Computed values

Calculations on Al4HfTiC5 (R3m) with MACE-MPA-0 (machine-learned potential) yield a ΔH_f of -0.39 eV/atom.